Calculated properties

crystal & space group & method & bulk modulus K [GPa] \\
\hline
MgPdIn4 & I4/mcm & r2SCAN & 64 \\
Gd4Te7 & P-42m & r2SCAN & 57 \\
monoclinic Sc2GeO5 & C2/c & r2SCAN+rVV10 & 157 \\
rhombohedral Pt3GaB & R32 & r2SCAN & 187 \\
tetragonal GdAuTe2 & P-421m & r2SCAN & 46 \\
Co2ZrO6 & P-31m & r2SCAN & 238 \\
orthorhombic Li2Pd3Au7 & Fmmm & r2SCAN & 133 \\
monoclinic bismuth scandium oxide & C2/c & r2SCAN & 98 \\
orthorhombic ScGeTe4 & Cmc21 & r2SCAN+D4 & 23 \\
rhombohedral TbCuO2 & R-3m & r2SCAN & 130 \\
Bi4O4Se3 & Cm & r2SCAN & 51 \\
orthorhombic Sc5WRu6 & Cmmm & r2SCAN & 175 \\
tetragonal CaCu2O4 & I41/a & r2SCAN+U & 131 \\
orthorhombic Sr6PdAu2 & Pnnm & r2SCAN & 22 \\
cubic PbZr3O4F6 & Fm-3m & r2SCAN & 175 \\
tetragonal CaInN & P4/nmm & r2SCAN+rVV10 & 80 \\
rhombohedral SrAg4Sb2 & R-3m & r2SCAN+rVV10 & 61 \\
LaMnN2 & Pmmn & r2SCAN & 164 \\
monoclinic Ba8Mn8O21 & Pm & r2SCAN+U & 105 \\
monoclinic Ba4Nb25O40 & P2/m & PBEsol & 186 \\
rhombohedral Pb2TeSe & R-3m & r2SCAN & 46 \\
NiCuSb2 & P-3m1 & r2SCAN & 102 \\
monoclinic ditungsten pentoxide & P2/m & r2SCAN+U & 213 \\
orthorhombic BiMg2O2(PO4) & Pnma & r2SCAN & 99 \\